First-principles data

compound & symmetry & functional & bulk modulus [GPa] \\
\hline
Al1 Cu1 Sn1 & No. 216 & PET-OMat-S (machine-learned potential) & 71 \\